Calculated properties

We ran r²SCAN on the (111) surface of BaIn$_2$O$_4$ (Pnma) and found that its specific surface energy is 1.13 J m⁻².
We ran r2SCAN+rVV10 on the (302) surface of LiAl$_5$Sb$_4$Te$_2$ (C2) and found that its specific surface energy is 0.63 J m⁻².
We ran r2SCAN+rVV10 on the (011) surface of MnSn$_3$O$_8$ (P2$_1$/c) (remark: may be polar) and found that its specific surface energy is 1.84 J m⁻².
We ran r²SCAN on the (10$\bar{1}$1) surface of HfCo$_2$ (P6$_3$/mmc) and found that its specific surface energy is 2.53 J m⁻².